DFT results

ωB97M-V//r2SCAN+rVV10 predicts that the reaction Co(OCH3)* + Cl* → Co vacancy + CoCl(OCH3)(g) at a top Co atom (originally bonded to 5 Cl) on (10-14) CoCl2 (1.49 nm^2 surface supercell) (remark: not checked against measurements; its electronic state is in doubt) has an energy required for desorption of the etch product of 3.48 eV. PBE0-D3(BJ)/SMD//B3LYP-D4 predicts that HF-assisted hydrolysis of the Si–O bond in the SiO2 cluster model Si(OSiH3)(OH)2-OSiH3 in aqueous solution (3 additional explicit water molecules, 1 M etchant, associative mechanism) (remark: this method missed its lab check; in ωB97M-V/SMD it lies below a neighboring minimum, so is no barrier from that side) has a ΔG(TS3, Si–O cleavage) vs. separated reactants at 25 °C of 88.5 kJ/mol. RPBE on rescaled r2SCAN geometries predicts that an isolated 0.64 nm thick (100) slab of titanium(III) nitride (#225) (3 atomic layers thick, top surface covered by an ordered chlorine overlayer at 5.6 atoms nm⁻², T = 300 K, current ∥ [011]) (remark: not checked against measurements) has a width-normalized ballistic conductance of 7.21 G₀/nm, a ballistic conductance per unit area of 0.871 ×10¹⁵ S/m², a (G_bal/A)/(G_bal/A)_bulk of 0.708, a relative conductivity σ/σ_bulk (constant-τ approximation, same τ for both) of 0.617 and a ballistic conductance ratio G/G_clean (same crystallographic direction) of 0.748. harmonic transition-state theory on rev-vdW-DF2 gives the reaction ZnCl* + H* → Zn* + HCl* on Ru(0001) (remark: this method missed its lab check on barriers) a common logarithm of the rate constant of the forward reaction in s⁻¹ per site, at 200 °C and unit coverages of -2.4, a common logarithm of the rate constant of the forward reaction in s⁻¹ per site, at 300 °C and unit coverages of 0.4, a common logarithm of the rate constant of the forward reaction in s⁻¹ per site, at 400 °C and unit coverages of 2.4 and a log10 of the site-normalized backward rate constant in s⁻¹ at unit coverages, 300 °C of 11.8. transition-state theory with Eckart tunneling on PBE0-D3(BJ)//ωB97X-D3(BJ) gives the gas-phase abstraction Mo(PhEt)2 + H → Mo(cyclo[C(CHCH3)CHCHCHCHCH])(PhEt) + H2 (PhEt: ethylbenzene) (remark: not checked against measurements) a log₁₀ of the rate coefficient in cm³ molecule⁻¹ s⁻¹ at 100 °C in the high-pressure limit of -11.8, a log₁₀ of the rate coefficient in cm³ molecule⁻¹ s⁻¹ at 200 °C in the high-pressure limit of -11.5, a log₁₀ of the rate coefficient in cm³ molecule⁻¹ s⁻¹ at 300 °C in the high-pressure limit of -11.2 and a log₁₀ of the rate coefficient in cm³ molecule⁻¹ s⁻¹ at 400 °C in the high-pressure limit of -11.0. HSE gives a Li_{i} center in rhombohedral aluminium trifluoride (remark: a lower state may be missing; a further charge may be stable; this method missed its lab check) a highest stable charge q of 1 e and a lowest value of q among the stable charge states of 0.00 e. rev-vdW-DF2 + harmonic transition-state theory predicts that outward diffusion of N at the Mo(110) surface (the most weakly bound atom of an adsorbed layer of 5.3 N atoms/nm² (3 per cell), with the others left on the surface, from its most stable site up to 2.15 Å deep to that on the surface) (remark: not checked against measurements) has a lg(k/s⁻¹) at 200 °C of 4.9, a lg(k/s⁻¹) at 300 °C of 6.3 and a lg(k/s⁻¹) at 400 °C of 7.4. transition-state theory on rev-vdW-DF2//r2SCAN+rVV10 predicts that the reaction O-H* + Zr(NMe2)4 → O-Zr(NMe2)3* + HNMe2 (Zr(NMe2)4 = tetrakis(dimethylamido)zirconium) at a full inhibitor layer of acetic acid (bound by AcOH + OH* → C2H3O2* + H2O; 4.5 per nm²), less one molecule per cell, on hydroxylated m-ZrO2(-111) with 4.5 bridging OH/nm² (1.33 nm² periodic slab, gas held at 10 Pa) (remark: not checked against measurements; an unconfirmed saddle; with estimated vibrations) has a log10 of the site-normalised net rate (s⁻¹) at 150 °C, parallel reactions not considered of 3.9, a log10 of the site-normalised net rate (s⁻¹) at 250 °C, parallel reactions not considered of 2.0 and a log10 of the site-normalised net rate (s⁻¹) at 350 °C, parallel reactions not considered of 0.5. rev-vdW-DF2//r2SCAN+rVV10 gives the reaction BuCHCH2 → C6H11* + H* (by C-H scission; BuCHCH2 = 1-hexene) on bare W(110) (1.13 nm² cell) (remark: r2SCAN+rVV10 missed its lab check on barriers) an energy barrier with respect to the adsorbed state of 0.28 eV and an ETS relative to the separated reactants of -1.81 eV. HSE06-D3//r2SCAN+rVV10 gives Sn(NMe2)4 adsorbed on fluorinated wurtzite ZnO(10-10), with 11.9 F per nm² (non-dissociative adsorption, θ = 0.75 nm⁻²) (remark: not checked against measurements; the surface is metastable, as it has a lower form; a bond of the surface opens) an adsorption energy, defined as E(adsorbate/surface) − E(surface) − E(free adsorbate) of -2.41 eV. r²SCAN predicts that an In atom (bonded to 6 O; 2.84 Å from the defect) at interstitial H (charge -1; as a hydroxyl; nearest metals Zn at 2.4 Å, Zn at 2.6 Å, In at 2.8 Å, Zn at 3.2 Å and In at 3.3 Å) in low-density a-InGaZnO4 model with ρ = 5.53 g·cm⁻³ (remark: such values missed their lab check, which had only other elements; a learned potential made the glass; metals trap two of the electrons, and in HSE06 such forms are almost never as stable as charge +1; the sign means little, as η is near 1) has a ¹¹⁵In C_Q of 162 MHz and an EFG tensor asymmetry of 0.93. HSE gives Ga3Pd5 (#55) (r2SCAN-relaxed structure, c < a < b) a specific Sharvin conductance, (001) plane of 0.456 ×10¹⁵ S/m², a specific Sharvin conductance, (100) plane of 0.402 ×10¹⁵ S/m², a specific Sharvin conductance, (010) plane of 0.380 ×10¹⁵ S/m², a specific Sharvin conductance, (110) plane of 0.394 ×10¹⁵ S/m², a specific Sharvin conductance, (101) plane of 0.444 ×10¹⁵ S/m² and a specific Sharvin conductance, (011) plane of 0.455 ×10¹⁵ S/m².